compound & case & theory & product bond length r(Si–Ge) for the newly formed bond [Å] \\
\hline
otherwise H-covered Si(110) & reaction Si2H5* + H* → SiH2* + SiH4(g) (elimination from an adsorbed fragment; the group's SiH3 leaves with the other site's H, and its Si atom bonds to that site) at two bonded surface atoms (Ge-Si2H5 and Ge-H), 1.25 nm² cell & r²SCAN+rVV10 & 2.35 \\